DFT results

formula  symmetry  system  functional  remark  result
amorphous InGaZnO4 of low density (5.53 g/cm³)  -  O atom (neighbours Ga at 1.87 Å (which has 4 O), Zn at 2.02 Å (4 O), Zn at 2.05 Å (4 O), Ga at 2.13 Å (4 O); 2.53 Å from the defect) at an O vacancy holding two H (charge 0; as two H on metals; the missing O was bonded to 2 In, 1 Ga and 1 Zn; nearest metals Ga at 1.7 Å, Zn at 2.1 Å, In at 2.5 Å, In at 2.8 Å and Ga at 2.9 Å)  HSE06 ΔSCF on r2SCAN geometries  not checked against measurements; a learned potential made the glass  O 1s core-level binding energy shift relative to the O average in the defect-free film 0.10 eV
rock-salt AlN doped with 25 at.% Er (cation basis)  -  fully relaxed, single Al36Er12N48 SQS  r2SCAN+rVV10  -  mean Bader charge on Al atoms 2.51 e; mean Bader charge on Er atoms 1.92 e; mean Bader charge on N atoms -2.36 e
O(2×1)/Mo(110) with threefold-hollow adsorption at θ_O = 0.5  -  surface O atom (bonded to 3 Mo, and to Si of the adsorbate; 0.3 Å above the adsorbate-free surface's top heavy atom) beside reacted SiMe3Cl (split into C3H9Si (on O) and Cl (on Mo)), θ = 0.89 nm⁻²  PBEsol ΔSCF on r2SCAN+rVV10 geometries  its lab check passed, but had no case like this; other products may be lower  BE(O 1s) relative to the Fermi edge with single-line experimental calibration 531.49 eV
hydroxylated monoclinic ZrO2(-111), with 4.5 bridging OH per nm²  -  reaction O-H* + Hf(NMe2)4 → O-Hf(NMe2)3* + HNMe2 (Hf(NMe2)4 = tetrakis(dimethylamido)hafnium) at a full inhibitor layer of butanethiol (bound by BuSH + OH* → C4H9S* + H2O; 3.0 per nm²), less one molecule per cell,, 1.33 nm² cell, gas at 10 Pa  transition-state theory on r2SCAN+rVV10  not checked against measurements; an unconfirmed saddle; with estimated vibrations  Arrhenius activation energy Ea with the adsorbed state as initial state, T = 250 °C 0.67 eV; log10(ν / s⁻¹) of the reaction out of the adsorbed state at 250 °C 13.1; log10 of the rate constant from the adsorbed state in s⁻¹ at 250 °C 6.6; log10 kr (reverse reaction, kr in s⁻¹) at 250 °C 9.8; log10 of the reactive sticking coefficient at 250 °C -4.8
gas-phase dissociative ionization e⁻ + Ge(OH)(dmamp) → Ge(dmamp)⁺ + OH + 2 e⁻  -  dmamp: 1-dimethylamino-2-methyl-2-propoxo  ωB97M-V//ωB97X-D3(BJ)  not checked against measurements  Eth (thermochemical, 0 K) 9.58 eV
an isolated pair of neutral Y and W atoms  -  lowest electronic state found, relative to the separate atoms  scalar-relativistic MP2  not checked against measurements; lacks spin-orbit coupling, which matters here; far from CCSD(T), as second order isn't enough  E_int at R = 1.5 Å 17.27 eV; E_int at R = 1.6 Å 8.842 eV
non-resonant production of the fragment ion pair Rh⁺ + PF3⁻ by electron impact on gaseous Rh(PF3)  -  -  ωB97M-V//ωB97X-D3(BJ)  not checked against measurements; unsure, as CCSD(T) disagrees; an atom's spin-orbit lowering may be too small  Eth (thermochemical, 0 K) 9.74 eV
the gas-phase reaction NiCp(NO) → NiCp + NO  -  -  PBE0-D3(BJ)  not checked against measurements  298 K enthalpy of reaction 272.9 kJ mol⁻¹; reaction entropy at 298 K and 1 bar 190 J/(mol K)
transition state of the gas-phase reaction HfCpCl3 + cyclo[NHSiH2NHSiH2] → Hf(cyclo[NSiH2NHSiH2])CpCl2 + HCl  -  singlet path; second reactant: a molecular model of a silazane ring of two Si; surface modeled: silicon nitride  ωB97X-D3(BJ)  -  length of the breaking Hf–Cl bond 3.42 angstrom; Hf-Cl Mayer bond order (breaking bond) 0.23; length of the breaking H–N bond 1.33 angstrom; H-N Mayer bond order (breaking bond) 0.31; bond-forming Hf···N distance 2.10 angstrom; Mayer bond order of the incipient Hf···N bond 0.79
S substituting for Al at the Σ11 (113)[1-10] symmetric tilt grain boundary in L12 Al3Sc  -  with 0.9 solute atoms per square nanometre  PBEsol + Landauer transport  the same calculation in r2SCAN missed its lab check on pure metals' clean boundaries; may not be converged  increase in resistance-area product over the clean boundary 0.050 fΩ m²; AR 1.77 fΩ m²; mean probability of electron backscattering at the interface 50.4 %; Landauer–Büttiker conductance per unit area 0.2853 ×10¹⁵ S/m²
orthorhombic Ni1 Si1  Pnma  migration of the chlorine interstitial, kick-out configuration with Cl in place of Si at the energy minimum, transport along the fastest axis [010], HCl/H2 atmosphere with 1 bar of each gas, hypothetical dilute solution with no compound forming  PBEsol + harmonic transition-state theory on rescaled r2SCAN geometries and vibrations  not checked against measurements; the small cell strains the interstitial, raising its energy; the small cell strains the saddle, raising its energy; one saddle of the network is mostly a move of host atoms, with an assumed prefactor; an unconverged hop may be higher; a lower path may have been missed; reaching this path from the most stable site may cost more  log10 permeability in atoms/(m·s) at 100 °C -75.7; log10 permeability in atoms/(m·s) at 400 °C -34.3; log10 permeability in atoms/(m·s) at 800 °C -15.1
CoOI2⁺(g) dissociating from its rearranged geometry to CoI2⁺(g) and O(g)  -  -  ωB97M-V//ωB97X-D3(BJ)  not checked against measurements; a ground state's spin is unsure  fragmentation energy at 0 K 3.11 eV
Pd-substituted C54-TiSi2(111) (Si-terminated, one Si → Pd, site depth 0.6 Å)  -  crystal axes a, b, c in order of increasing length  RPBE on rescaled rev-vdW-DF2 geometries  the same calculation in rev-vdW-DF2 missed its lab check on pure metals; the clean surface is partly reconstructed; metastable, as a structure with a displaced host atom lies lower  formation energy of substitutional Pd on the Si site (referenced to the elemental solids) 0.31 eV; segregation energy relative to the equivalent site 4.4 Å below the surface (negative if this site is favored) -0.33 eV
the gas-phase dissociative ionization e⁻ + BF(NH2)2 → BF(NH2)⁺ + NH2 + 2 e⁻  -  -  B2GP-PLYP-D3(BJ)//ωB97X-D3(BJ)  not checked against measurements  Eth (thermochemical, 0 K) 12.67 eV
Σ35 (513)[11-2] symmetric tilt grain boundary in CsCl-type NiAl  -  -  PBEsol  not checked against measurements  grain boundary formation energy 1.228 J m⁻²
tetragonal (P42/nmc) HfO2 with Y on 6.25% of the cation sites and compensating vacancies on 1.56% of the O sites  -  clamped to the polar phase's (111) plane at +2% biaxial strain, in its own lowest orientation, one quasi-random Hf30Y2O63 cell  r2SCAN+rVV10  not checked against measurements; the tetragonal cell is distorted, and is tetragonal only on average  tr(ε∞)/3 4.65
I⁻ formation from gaseous GeH3I by electron-induced ion-pair dissociation, leaving GeH3⁺  -  -  CCSD(T)//ωB97X-D3(BJ)  not checked against measurements  Eth (thermochemical, 0 K) 7.82 eV
chlorine-covered (111) surface of silicon  -  reaction P(SiH3)3(g) + Cl* → P(SiH3)2* + SiH3Cl(g) (exchange with a surface group; the two bonds swap partners) at a surface Si atom, calculated in a cell of 1.15 square nanometers  transition-state theory on HSE06-D3(BJ)//r2SCAN+rVV10  not checked against measurements  log10 of the rate constant (s⁻¹) for reaction from the adsorbed state at 800 °C -5.3; log10 of the rate constant (s⁻¹) for reaction from the adsorbed state at 1000 °C -3.2
wurtzite-type GaN containing Ti at 12.5% of cation sites and charge-balancing cation vacancies at 4.17% of cation sites  -  zero pressure, one Ga40Ti6N48 SQS, single-domain state  PBEsol  not checked against measurements  C11 298 GPa; C12 123 GPa; C13 96 GPa; C33 301 GPa; C44 77 GPa
scandium-doped wurtzite AlN (8.33% of cation sites)  -  (0001) film, 0% biaxial strain, one Al44Sc4N48 SQS, single-domain  r²SCAN  not checked against measurements  d33,f (clamped film, out-of-plane) 5.12 pm/V
gas-phase dissociative ionization e⁻ + CH2=CMeCOOMe → CH3C(CH2)CO⁺ + OCH3 + 2 e⁻  -  parent molecule: methyl methacrylate  PBE0-D3(BJ)//ωB97X-D3(BJ)  -  Eth (thermochemical, 0 K) 10.81 eV
gaseous Sb(CF3)3  -  name: tris(trifluoromethyl)antimony  B2GP-PLYP-D3(BJ)//ωB97X-D3(BJ)  not checked against measurements  vertical ionisation energy (VIE) 10.83 eV; AIE 10.09 eV; VEA 0.30 eV; adiabatic electron affinity (AEA) 1.35 eV; VDE (anion) 3.07 eV
InAs (F-43m) with 6.25% of the In atoms replaced by Sn (1.1×10²¹ cm⁻³)  -  periodically repeated neutral impurity, at the pure host's r2SCAN+rVV10 lattice constants, SOC not included  r²SCAN  the same calculation in HSE06 missed its lab check; the sampled k-points may miss some valleys  εF − εv 1.417 eV; blue shift of the absorption edge 1.408 eV; electron optical mass 0.265 m0; unscreened free-carrier plasma energy 2.40 eV
gas-phase dissociation Si(OEt)⁺ → Si⁺ + OEt  -  -  ωB97M-V//ωB97X-D3(BJ)  not checked against measurements; a structure keeps a stray imaginary mode  fragmentation energy at 0 K 6.51 eV